Simulation summary

crystal	space group	case	functional	work function [eV]
InPbTe₂	No. 123	(110) surface, 12.6 Å thick film	DFT-LDA	4.58